Computed values

amorphous InGaZnO4 of low density (5.24 g/cm³), In atom (neighbours O at 2.10, 2.21, 2.27, 2.27, 2.27 and 2.43 Å; H at 2.31 Å; nearest metal Zn at 3.01 Å; 2.31 Å from the defect) at an O vacancy with one H 4.1 Å away (charge 0; as H on metal; the missing O was bonded to 2 In and 1 Zn; the metals nearest to the vacant site are In at 1.8 Å, In at 1.9 Å, Zn at 2.2 Å, Zn at 2.5 Å and In at 3.5 Å) / LAK on r2SCAN geometries (remark: a learned potential made the glass; this form is never the stable one in HSE06) / s-channel spin population in the atom's projector augmented-wave sphere 0.006 electrons / p-electron spin moment of the atom within its PAW sphere 0.003 electrons / l = 2 spin population in the atom's PAW augmentation sphere 0.001 electrons